{"formula": "K2MnHgCl6", "sg": "P-1", "case": "(110) surface, 7.2 Å film", "xc": "r²SCAN+rVV10", "remark": "not the ground state; doubtful: it includes the strain energy of another functional's geometry", "γ_surf [J/m2]": 0.22}